DFT results

compound; space group; functional; remark; heat of formation [eV/atom]
La2Zn3NiAl2; P3m1; HSE06; doubtful: it includes the strain energy of another functional's geometry; -0.42
BaSb2O6; C2/m; PBEsol; -; -1.81
TaNb₂N₃; Imm2; SevenNet-l3i5+D3(BJ) (machine-learned potential); -; -1.10
Ta₃ZrVN₅; P3m1; r2SCAN; -; -1.32
TaZnGaMg; I-4m2; r2SCAN; -; 0.13
Be3ZnSe3Te; Pm; PET-OMat-S (machine-learned potential); -; -0.61
Mg₂Hf₃GeO₁₀; Cm; MACE-MPA-0 (machine-learned potential); -; -3.10
Pb₅Si₃; Amm2; MACE-MPA-0 (machine-learned potential); -; 0.35